{"compound": "La2Pd2Cu", "space_group": "Immm", "system": "(100) face, d_slab = 4.5 Å", "method": "HISS+SOC", "calculated electronic band gap [eV]": 0.0}
{"compound": "ScHf4Rh5", "space_group": "P4/mmm", "method": "HSE12s", "calculated electronic band gap [eV]": 0.0}
{"compound": "Nb2VAu", "space_group": "P4/mmm", "system": "(110) face, d_slab = 9.1 Å", "method": "MGGAC", "calculated electronic band gap [eV]": 0.0}
{"compound": "In4Sn5", "space_group": "C2/m", "system": "(010) face, d_slab = 7.2 Å", "method": "r²SCAN", "calculated electronic band gap [eV]": 0.0}
{"compound": "Cs2ThI6", "space_group": "Fm-3m", "method": "DSH", "calculated electronic band gap [eV]": 5.1}
{"compound": "Mo3SiGe5", "space_group": "C2", "method": "HSE", "calculated electronic band gap [eV]": 0.4}
{"compound": "RuPdGa2", "system": "(110) film, about 9 Å thick, with Al for the outermost Ga", "method": "HISS", "calculated electronic band gap [eV]": 0.0}
{"compound": "Sn2SSe3", "space_group": "R-3m", "system": "sheet, 2 layers", "method": "HSEsol", "calculated electronic band gap [eV]": 1.3}
{"compound": "BaAu2SnSb", "space_group": "I-4m2", "method": "LDA", "calculated electronic band gap [eV]": 0.0}
{"compound": "Ti6C3N2", "space_group": "C2/m", "system": "(110) face, d_slab = 4.3 Å", "method": "HSE", "calculated electronic band gap [eV]": 0.0}
{"compound": "Hf4C2AsSe", "space_group": "P-6m2", "system": "(11-20) surface, 6.8 Å film", "method": "r²SCAN", "calculated electronic band gap [eV]": 0.0}
{"compound": "Cs2AgVS4", "space_group": "Fddd", "system": "(010) face, d_slab = 17.4 Å", "method": "N12", "calculated electronic band gap [eV]": 0.8}
{"compound": "V2Mo3Cr4", "space_group": "P-3m1", "method": "HSEsol", "calculated electronic band gap [eV]": 0.0}
{"compound": "Sn3S4Se2", "space_group": "R3", "system": "2D sheet, 3L", "method": "HISS", "calculated electronic band gap [eV]": 1.9}
{"compound": "WMo2Ru3", "space_group": "P-6m2", "method": "GGA-PBEsol", "calculated electronic band gap [eV]": 0.0}
{"compound": "ordered GaAs0.4Sb0.6", "space_group": "I-4m2", "system": "(100) face, d_slab = 4.2 Å", "method": "GGA-PBEsol", "calculated electronic band gap [eV]": 0.7}
{"compound": "Ag4TiTe4", "space_group": "I-42m", "method": "revPBE0", "calculated electronic band gap [eV]": 2.3}
{"compound": "Sr2CdPAs", "space_group": "Cmc2_1", "method": "HSE", "calculated electronic band gap [eV]": 1.4}
{"compound": "Mg6PtGa2", "space_group": "P-62m", "system": "(10-10) face, d_slab = 13.4 Å", "method": "HSE", "calculated electronic band gap [eV]": 0.0}
{"compound": "Ag5AuO4", "space_group": "C2/m", "method": "r²SCAN", "calculated electronic band gap [eV]": 0.0}
{"compound": "SrCu2In5", "space_group": "C2/m", "system": "(010) face, d_slab = 7.8 Å", "method": "GGA-PBEsol", "calculated electronic band gap [eV]": 0.0}
{"compound": "Mn2Fe3Pt2Ni3", "space_group": "P4mm", "system": "(110) face, d_slab = 5.5 Å", "method": "HSE", "remark": "not the ground state", "calculated electronic band gap [eV]": 0.0}
{"compound": "LiNbO3-type magnesium metastannate", "system": "(11-20) face, d_slab = 7.9 Å", "method": "HSE", "calculated electronic band gap [eV]": 2.8, "lab value": "MgSnO3 (phase not stated): optical gap = 3.38 eV (film, direct allowed, spray-deposited from 1:1 Mg:Sn solution, annealed at 500 C, Tauc plot)"}
{"compound": "GaAl4As2Sb3", "space_group": "I-4m2", "method": "HSE", "calculated electronic band gap [eV]": 1.6}